Y3Ni2Zn (101) surface [P4/mmm], 6.5 Å film
functional: r2SCAN
average distance from each atom to its closest neighbor: 2.734 Å
distance between the top and bottom atomic planes of the slab: 5.372 Å
smallest interatomic separation: 2.602 Å

Y2Ag2Sn (100) surface [P4/mbm], 15.2 Å film
functional: r2SCAN
average distance from each atom to its closest neighbor: 2.901 Å
distance between the top and bottom atomic planes of the slab: 13.93 Å
smallest interatomic separation: 2.764 Å

Pb2Sn2SSe3 (110) surface [P4mm], 9.0 Å film
functional: PBEsol
average distance from each atom to its closest neighbor: 2.795 Å
distance between the top and bottom atomic planes of the slab: 5.944 Å
smallest interatomic separation: 2.597 Å

Fe6Co5Ni [P-3m1], (10-10) surface, 10.3 Å film
functional: PBEsol
average distance from each atom to its closest neighbor: 2.345 Å
distance between the top and bottom atomic planes of the slab: 8.993 Å
smallest interatomic separation: 2.233 Å

SrZnAsF [P4/nmm], (100) surface, 8.1 Å film
functional: HSE06
average distance from each atom to its closest neighbor: 2.438 Å
distance between the top and bottom atomic planes of the slab: 6.377 Å
smallest interatomic separation: 2.374 Å

U2TlSe6 (100) surface [Immm], 7.8 Å film
functional: PBEsol
average distance from each atom to its closest neighbor: 2.688 Å
distance between the top and bottom atomic planes of the slab: 6.263 Å
smallest interatomic separation: 2.363 Å

Ga5NP4 (100) surface [Imm2], 5.6 Å film
functional: r2SCAN
average distance from each atom to its closest neighbor: 2.169 Å
distance between the top and bottom atomic planes of the slab: 4.365 Å
smallest interatomic separation: 1.870 Å

Y3PS2 (11-20) surface [P-3m1], 7.8 Å film
functional: r2SCAN
average distance from each atom to its closest neighbor: 2.715 Å
distance between the top and bottom atomic planes of the slab: 6.194 Å
smallest interatomic separation: 2.661 Å